With MACE-MPA-0 (machine-learned potential), we obtain for tetragonal C2 Co1 Hf1 [No. 129] a Hill shear modulus of 66.63 GPa, a Young's modulus (Voigt–Reuss–Hill average) of 183.6 GPa, a C11 of 386.6 GPa, a C12 of 197.4 GPa, a C13 of 150.7 GPa and a C33 of 481.4 GPa.

Calculations on rutile HfO2 [P42/mnm] with PBE0 yield a calculated lowest direct band-gap energy E_dir of 6.387 eV. Measurements on HfO2 (phase not stated) find a smallest direct gap of 5.9 eV.

Calculations on tetragonal Ag1 Co3 Ru3 [No. 107] with GGA-PBEsol yield a calculated band gap of 0.00 eV.

Calculations on monoclinic Pt2 S5 Se1 Ti1 [No. 8] with r2SCAN+D3(BJ) yield a lattice parameter a of 12.79 Å, a b-axis lattice constant of 3.521 Å, a c of 7.987 Å, a calculated density of 6.452 g/cm^3, a mean distance to the closest neighbouring atom of 2.380 Å and a conventional unit cell angle β of 104.3 degrees.